r2SCAN+rVV10 predicts that tetragonal PtNi2Co3 (space group P4/mmm, #123) has an electronic density of states near the Fermi level (within about 0.2 eV) of 0.810 states/eV per atom, a spin polarization near the Fermi level of -62.68 % and a highest spin magnetic moment among all atomic sites of 2.032 μB.